Within HSE06 (partly with r2SCAN force constants) + T-matrix and Boltzmann transport, manganese substituting for silicon (Mn_Si) in 4H-SiC (4H polytype, quasi-cubic Si site, q = -2, spin moment 5 μ_B, defect density 1e20 cm⁻³, without phonon-carrier scattering) (remark: the same calculation in r2SCAN missed its lab check on dopants that give free carriers; the defect's scattering is probably a little low; leaves out scattering by the defect's spin or reorientation) is found to have a lattice thermal conductivity at 300 K (perpendicular to c) of 230 W/(m K) and a lattice thermal conductivity at 300 K (along c) of 199 W/(m K).
Hf on Al's site in α-Al2O3 in R-3c (charge +1, no free-carrier scattering, 1e20 defects/cm³, averaged over directions) was studied in PBEsol (partly with r2SCAN force constants) + T-matrix and Boltzmann transport (remark: the same calculation in r2SCAN missed its lab check on dopants that give free carriers; may not be converged in the phonon mesh), where its lattice thermal conductivity at 300 K (with only the defect's mass change) equals 26.1 W/(m K).
Within HSE06 (partly with r2SCAN force constants) + T-matrix and Boltzmann transport, a vacancy on N's site in wurtzite AlN in P63mc (charge +3, no free-carrier scattering, averaged over directions) (remark: the same calculation in r2SCAN missed its lab check on dopants that give free carriers; the defect's scattering is probably a little low; a lower structure may have been missed; this charge state may not be the stable one) is found to have a lattice thermal conductivity at 300 K (1e17 defects/cm³) of 339 W/(m K), a lattice thermal conductivity at 300 K (1e18 defects/cm³) of 331 W/(m K), a lattice thermal conductivity at 300 K (1e19 defects/cm³) of 275 W/(m K), a lattice thermal conductivity at 300 K (1e20 defects/cm³) of 140 W/(m K) and a lattice thermal conductivity at 300 K (1e21 defects/cm³) of 45.9 W/(m K).